Calculated properties

amorphous HfO2 with 6.7 OH per nm², surface O atom (bonded to H and Hf, and to Hf of the adsorbate; donating an H bond to O; 1.4 Å below the adsorbate-free surface's top heavy atom) beside the adsorbed product of the step O-H* + O-HfCl3* → (O)2HfCl2* + HCl (earlier: HfCl4 binds at O-H and loses Cl as HCl), coverage 0.84 per nm²
functional: PBEsol ΔSCF on r2SCAN+rVV10 geometries
remark: its lab check passed, but had no case like this; one small patch, and a learned potential made the glass; the product may have lower forms
O 1s core ionization energy (relative to the vacuum level of the surface with no adsorbate, calibrated using one experimental peak): 536.19 eV
oxygen 1s core-electron binding energy shift (ΔCEBE) from the same level in the substrate: 1.68 eV

one Nb atom on free-standing monolayer 1T-PtS2 with two S vacancies, one in each face and as close as they can be
functional: r2SCAN+rVV10
remark: this method missed its lab check; may not be converged; the empty opening is metastable
energy at the penetration transition state, referenced to the free atom: -5.45 eV
energy at the through-sheet saddle point with respect to bulk niobium: 1.32 eV

alpha-GaN, Ta<sub>i</sub> defect, μ<sub>tot</sub>(q = +3) = 0 μB, μ<sub>tot</sub>(q = +2) = 1 μB
functional: r2SCAN meta-GGA
remark: the same atoms are lower as another defect; this method missed its lab check
(3+/2+) thermodynamic transition level above the valence band edge: 1.73 eV
(3+/2+) thermodynamic transition level below the conduction band edge: 0.64 eV

bare rutile SnO2(110), ordered monolayer of the thiol C11H24OS (R-SH → RS* + H*, R = 11-hydroxyundecyl, H* on a surface anion)
functional: r2SCAN+rVV10 on rev-vdW-DF2 geometries
remark: not checked against measurements; sensitive to the slab's thickness; a small difference, which magnifies errors
reaction energy per additional molecule as coverage goes from 2.33 to 3.11 nm⁻² (negative if favourable): -2.9 eV
reaction energy per additional molecule as coverage goes from 3.11 to 4.66 nm⁻² (negative if favourable): -0.9 eV

RuSi (Pm-3m), vacancy-mediated migration of aluminum, substituting for Si, as a complex with a vacant Si site
functional: PBEsol on r2SCAN geometries
remark: not checked against measurements
binding energy of the solute–vacancy pair (positive values mean binding): -0.10 eV

HfZrO<sub>4</sub> (Pc), H<sub>i</sub>–La<sub>Hf</sub> center, polar orthorhombic phase, Hf and Zr in alternate (001) planes, charge 0, atom: O with 1 H at 0.98 Å, 1 Hf at 2.11 Å, 1 Zr at 2.28 Å and 1 La at 2.46 Å, 1.0 Å from the defect
functional: r2SCAN meta-GGA
ground-state q<sub>Bader</sub>(O): -1.36 e
change in O Bader charge relative to the perfect crystal: -0.04 e

amorphous phase of In-Ga-Zn-O with 1:2:1 cation stoichiometry, O atom (bonded to 1 In, 1 Ga and 1 Zn; 3.72 Å from the defect) at interstitial H (charge -1; as H on metal; nearest metals Ga at 1.7 Å, In at 2.1 Å, Zn at 3.5 Å, Ga at 3.6 Å and Ga at 3.8 Å)
functional: r2SCAN meta-GGA
remark: such values missed their lab check; a learned potential made the glass; usually not the lowest form at this charge; includes a lasting rearrangement of the glass
¹⁷O quadrupolar coupling constant C_Q: 3.72 MHz
EFG tensor asymmetry: 0.66

amorphous phase of In-Ga-Zn-O with 2:1:3 cation stoichiometry, Zn atom (bonded to 4 O; 3.38 Å from the defect) at an O vacancy (charge +2; the missing O was bonded to 1 Ga and 3 Zn; nearest metals Zn at 2.3 Å, Zn at 2.4 Å, Zn at 2.6 Å, Ga at 3.0 Å and Zn at 3.4 Å)
functional: r2SCAN meta-GGA
remark: such values missed their lab check; a learned potential made the glass
C_Q (e²qQ/h) of ⁶⁷Zn: 13.8 MHz
EFG tensor asymmetry: 0.88

rs-MgO (16-f.u. supercell, 6 Mg replaced with Be), single stress-free SQS, space group P1, pseudocubic axes a ≤ b ≤ c, single-domain response at 0 K and constant strain
functional: r2SCAN+rVV10 with PBEsol's Born charges and ε∞
remark: this method missed its lab check; the rock-salt cell is probably only metastable; the rock-salt cell is far from its ideal form; r2SCAN+rVV10 misses the rise in permittivity seen in real (Be,Mg)O films
static relative permittivity ε<sub>r</sub> (lowest principal value): 6.38
median eigenvalue of the static permittivity tensor ε<sub>s</sub>: 8.28
largest eigenvalue of the static dielectric tensor: 15.6

Si0.5Ge0.5(100)-(2×1), with one H on each dimer atom, then modified (H replaced by F: 4.9 per nm²), recoil ejection of F from the surface, kick along the outward normal to the F atom, which has 1 F-Si bond to the surface and is outermost, 1.22 nm² cell at 0 K
functional: HSE06 on r2SCAN geometries
remark: not checked against measurements
frozen-geometry removal energy E<sub>rem</sub> of neutral F: 6.58 eV

rearranged form of amorphous Si3N4 with NH2 and NH, one impact of a neutral 25 eV H atom, incident along the normal, on a line that passes 1.12 Å from N 4.2 Å below the top and 0.41 Å from Si 5.2 Å below the top, slab at 0 K, depths below the host's highest atom, negative above it
functional: r2SCAN molecular dynamics
remark: one trajectory, not a mean; a learned potential made the glass
substrate kinetic energy E<sub>k</sub> at 33.6 fs: 1.27 eV
substrate kinetic energy E<sub>k</sub> at 74 fs: 1.26 eV

Re_4 cluster on a 1T-HfS<sub>2</sub> monolayer, no chemical reaction with the support
functional: HSE06+D3(BJ)//r2SCAN+rVV10
remark: the same calculation in r2SCAN+rVV10 missed its lab check; rests on an intact structure that is metastable against reacting with the surface; the flat form isn't level
E<sub>upright</sub>/heaped − E<sub>flat</sub>: -0.08 eV